## bare Cu(111), ordered monolayer of the thiol C12H26S (R-SH → RS* + ½ H2, R = dodecyl)
BEEF-vdW on rev-vdW-DF2 geometries results
remark: not checked against measurements; without the metal adatoms that real thiolates bind; a small difference, which magnifies errors
differential reaction energy per molecule from 3.64 to 4.55 molecules/nm² (negative = favorable): -2.0 eV
differential reaction energy per molecule from 4.55 to 5.21 molecules/nm² (negative = favorable): 0.1 eV